First-principles data

Task: estimate the rev-vdW-DF2//r2SCAN+rVV10 result for the reaction O-H* + B2H6 → O-BH2* + BH3* + H2 (with further changes of bonds) on amorphous Si2N2O with 1.7 NH2, 3.4 OH and 3.4 NH per nm² (1.18 nm² cell) (remark: not checked against measurements; its edge-sharing tetrahedra may be unusually reactive; one patch of a glass that a learned potential made; other bonds change too; the slab has a lower form).
Answer: reaction energy (from the separated reactants to the separated products) -0.42 eV